Calculations on interstitial Cu in zinc-blende GaP (space group F-43m) with DD-RSH-CAM yield a distance between Cu and its nearest neighbor P in the +1 charge state of 2.38 Å and a distance between Cu and its nearest neighbor P in the 0 charge state of 2.38 Å.

With HSE, we obtain for Cu on B's site in zinc-blende BP (space group F-43m) a distance between Cu and its nearest neighbor P in the +1 charge state of 2.13 Å, a Cu dopant offset from the lattice site at q = +1 of 0.11 Å, a distance between Cu and its nearest neighbor P in the 0 charge state of 2.11 Å, a Cu dopant offset from the lattice site at q = 0 of 0.08 Å, a distance between Cu and its nearest neighbor P in the -1 charge state of 2.11 Å and a Cu dopant offset from the lattice site at q = -1 of 0.06 Å.